Crystal & System & Functional & Remark & Result \\
\hline
a-SiO2 with a surface OH coverage of 4.1 per nm² & reaction O-[C8H11O2Si]* + Hf(NMe2)4 → O-Hf(NMe2)3* + [C8H11O2Si]NMe2 (Hf(NMe2)4 = tetrakis(dimethylamido)hafnium) at a full inhibitor layer of trimethoxy(phenyl)silane (bound by SiPh(OMe)3 + H* → SiC8H11O2* + CH4O; 2.1 per nm²), 1.45 nm² cell & ωB97M-V//r²SCAN+rVV10 & not checked against measurements; one patch of a glass that a learned potential made; the slab has a lower form & transition-state energy (relative to the separated reactants) 0.00 eV; activation barrier (from the adsorbed state) 0.94 eV; reaction energy (from the separated reactants to the adsorbed products) -0.77 eV; reaction energy (from the separated reactants to the separated products) -0.61 eV \\
Ru (0001), bare & reaction [C6H17NSi2]H* + Ru(EtCp)2 → [C6H17NSi2]Ru(EtCp)* + EtCpH (Ru(EtCp)2 = bis(ethylcyclopentadienyl)ruthenium) at a full inhibitor layer of hexamethyldisilazane (bound by SiMe3(NHSiMe3) → Si2C6H18N* + ½ H2; 1.9 per nm²), less one molecule per cell,, 1.57 nm² cell & rev-vdW-DF2//r²SCAN+rVV10 & not checked against measurements; other bonds change too & transition-state energy (relative to the separated reactants) 1.63 eV; reaction energy (from the separated reactants to the adsorbed products) 1.16 eV; reaction energy (from the separated reactants to the separated products) 2.15 eV \\
a-Si3N4 surface bearing 4.3 NH2 groups and 4.3 NH groups per nm² & reaction [C5H7O2]* + Hf(OtBu)4 → OtBu* + [C5H7O2]Hf(OtBu)3 (Hf(OtBu)4 = tetrakis(tert-butoxo)hafnium) at a full inhibitor layer of acetylacetone (enol) (bound by Hacac + NH2* → C5H7O2* + NH3; 3.4 per nm²), less one molecule per cell,, 1.16 nm² cell & optB88-vdW//r²SCAN+rVV10 & not checked against measurements; from a constrained structure, not a true saddle; its edge-sharing tetrahedra may be unusually reactive; one patch of a glass that a learned potential made; the slab has a lower form & transition-state energy (relative to the separated reactants) 3.07 eV \\
W (110), bare & reaction [C2H5S]* + Hf(NMe2)4 → NMe2* + [C2H5S]Hf(NMe2)3 (Hf(NMe2)4 = tetrakis(dimethylamido)hafnium) at a full inhibitor layer of ethanethiol (bound by EtSH → C2H5S* + ½ H2; 6.1 per nm²), 1.48 nm² cell & rev-vdW-DF2//r²SCAN+rVV10 & not checked against measurements; from a constrained structure, not a true saddle & transition-state energy (relative to the separated reactants) 4.85 eV; activation barrier (from the adsorbed state) 5.28 eV \\